DFT results

Crystal & Symmetry & System & Theory & Remark & Result \\
\hline
RuCoNiGe6 & P3m1 & - & DFT (r2SCAN) & - & N(E) within ~0.4 eV of E$_{F}$ 0.434 states/eV per atom \\
AgAuNiPd & Cm, No. 8 & Cu substituting for Pd, doped with 11.1% copper & DFT-PBE & doubtful & N(E) within ~0.4 eV of E$_{F}$ 0.896 states/eV per atom; spin polarization P close to the Fermi level -37.42 % \\
N$_{5}$Ti$_{4}$Zr$_{4}$ & P$\bar{4}$m2, No. 115 & Pb substituting for Ti (site 1 of 2), substituted fraction x = 1/8 & DFT-PBEsol & - & N(E) within ~0.4 eV of E$_{F}$ 0.550 states/eV per atom \\
CNb$_{2}$ & Pnma, No. 62 & neutral Nb interstitial, 24 atoms per supercell & WC & - & N(E) within ~0.4 eV of E$_{F}$ 0.480 states/eV per atom \\
Al$_{5}$Cu$_{2}$Ni$_{2}$Pt & P3m1, No. 156 & - & DFT (r2SCAN) & - & N(E) within ~0.4 eV of E$_{F}$ 0.297 states/eV per atom \\
rock-salt NTi & - & Mn substituting for Ti, substituted fraction x = 1/16 & DFT (LDA) & - & N(E) within ~0.4 eV of E$_{F}$ 0.466 states/eV per atom; spin polarization P close to the Fermi level 10.00 %; net μ$_{spin}$ per cell 2.962 Bohr magnetons; highest spin moment of any atom 2.274 Bohr magnetons \\
CaF2-type Al$_{2}$Pt & - & - & DFT-PBE & - & N(E) within ~0.4 eV of E$_{F}$ 0.391 states/eV per atom \\
Al$_{2}$Ga$_{2}$N$_{3}$P & P3m1, No. 156 & neutral Ga vacancy (4-fold site), 32 atoms per supercell & DFT (r2SCAN) & doubtful & N(E) within ~0.4 eV of E$_{F}$ 0.208 states/eV per atom \\